optB86b-vdW on r2SCAN geometries predicts that Zr in solid solution in Nb4N3 [I4/mmm] (chemical-potential range limited by precipitation of the pure elements or by vacancies forming spontaneously, without other compounds as competing phases) (remark: the same calculation in r2SCAN missed its lab check) has an equilibrium activation energy of diffusion by Nb vacancies, from its most stable site (Nb-rich) of 5.85 eV and an equilibrium activation energy of diffusion by Nb vacancies, from its most stable site (N-rich) of 3.84 eV.
PBEsol on r2SCAN geometries gives dissolved Sn in Nb2N [P-31m] (rich limits set by the pure elements or spontaneous vacancies, ignoring other compounds) (remark: the same calculation in r2SCAN missed its lab check; this route is in doubt) an equilibrium activation energy of diffusion by Nb vacancies, from its most stable site (Nb-rich) of 6.11 eV and an equilibrium activation energy of diffusion by Nb vacancies, from its most stable site (N-rich) of 4.50 eV.
RPBE on r2SCAN geometries gives Os in solid solution in NbSi2 (niobium disilicide) [P6222] (chemical-potential range limited by precipitation of the pure elements or by vacancies forming spontaneously, without other compounds as competing phases) (remark: the same calculation in r2SCAN missed its lab check; this route is in doubt) an equilibrium activation energy of diffusion by Nb vacancies, from its most stable site (Nb-rich) of 8.13 eV and an equilibrium activation energy of diffusion by Nb vacancies, from its most stable site (Si-rich) of 6.55 eV.